Computed values

Within PBEsol, the (11-20) face of In1 N4 Sc3 [No. 166] (film 4.8 angstroms in thickness) is found to have an electron work function of 3.7 eV.

Within PBE, the (100) surface of CaAg [Cmcm] (8.2 Å film) is found to have an electron work function of 2.9 eV.

Within PBE, the (010) face of O4 Ta1 W1 [No. 65] (film 7.1 angstroms in thickness) is found to have an electron work function of 5.2 eV.

The (110) face of CsCl-type RuTi (film 10.9 angstroms in thickness) was studied in r2SCAN+rVV10, where its electron work function equals 4.7 eV.

The (010) face of MnP-type PdGe (film 3.6 angstroms in thickness) was studied in PBE, where its electron work function equals 4.7 eV.

Within PBE+D4, the (110) face of Heusler LaCu2In (film 4.8 angstroms in thickness) is found to have an electron work function of 2.7 eV.

Within r2SCAN, the Bi_Te^{×} defect (site 7 of 9) in a sheet of Bi5 Sb1 Te9 (supercell size: 30 atoms) (remark: doubtful) is found to have an electron work function of 5.4 eV.

Within PBE+rVV10L, a (0001) slab of Ag (~14 Å thick, outermost Ag replaced by In) is found to have an electron work function of 3.9 eV.

The (0001) face of Te-I (film 15.9 angstroms in thickness) was studied in HSE06, where its electron work function equals 4.9 eV. In experiments on Te (P3121), the work function is 4.73 eV (approximate, photoelectric threshold).

The (001) face of Ge6 V2 W1 [No. 21] (film 19.9 angstroms in thickness) was studied in PBE, where its electron work function equals 4.4 eV.

The (010) face of C1 N2 Zr3 [No. 71] (film 9.3 angstroms in thickness) was studied in optB88-vdW, where its electron work function equals 2.6 eV.

Within LDA, the (110) face of Mo1 Si4 W1 [No. 67] (film 3.9 angstroms in thickness) is found to have an electron work function of 5.2 eV.

Within PBEsol, the (11-20) face of C1 Si6 Sn1 [No. 160] (film 7.5 angstroms in thickness) is found to have an electron work function of 4.6 eV.

The (110) surface of WCrSi4 [C2/m] (11.6 Å film) was studied in r2SCAN (remark: doubtful), where its electron work function equals 5.1 eV.

Within rSCAN, the (100) face of As2 Ta1 [No. 12] (film 12.3 angstroms in thickness) is found to have an electron work function of 5.0 eV.

Within PBEsol, the (110) face of rock-salt CdSe (film 6.0 angstroms in thickness) is found to have an electron work function of 4.9 eV.